Calculated properties

At the GGA-PBEsol level, cubic MgCd3Se4 in P-43m shows a mean electron mass of 0.09 electron masses.
At the r2SCAN+D3(BJ) level, MnS2O6F2 in P-3 (remark: doubtful) shows a mean electron mass of 4.80 electron masses.